DFT results

According to r²SCAN, cesium dihydrogen arsenate (CsH2AsO4) (Fdd2, No. 43) has an electronic dielectric constant of 2.41, a phonon contribution to the static permittivity of 3.67, a real part of the refractive index of 1.55, a birefringence of 0.031, a sub-bandgap reflectance of 0.047 and an αe of 9.79 Å³ per formula unit. When CsH2AsO4 (tetragonal, I-42d) is measured, the refractive index is 1.572 (at 633 nm, in the basal plane).
According to r2SCAN and HSE06, Gd3Lu5O12 (gadolinium lutetium oxide) (P1, No. 1) has a static k value of 13.1.
At the GGA-PBEsol level, tetragonal diiron boride shows a Drude plasma energy ħω_p in the majority-spin channel of 3.2 eV, a Fermi-level DOS of majority-spin electrons of 0.35 per eV per atom, a majority-spin electron–phonon coupling constant λ of 0.22, a λtr (majority spin) of 0.23, a minority-spin plasma energy of 3.3 eV and a minority-spin DOS at EF of 0.49 per eV per atom.
According to r2SCAN+U and HSE06, Ti5O9 (P1) (remark: signs depend on the cell's orientation) has an e31 component of the piezoelectric stress tensor of -0.40 C/m2, an e32 component of the piezoelectric stress tensor of -0.28 C/m2, an e33 component of the piezoelectric stress tensor of -0.64 C/m2, an e34 component of the piezoelectric stress tensor of -0.10 C/m2, an e35 component of the piezoelectric stress tensor of -0.16 C/m2 and an e36 component of the piezoelectric stress tensor of 0.08 C/m2.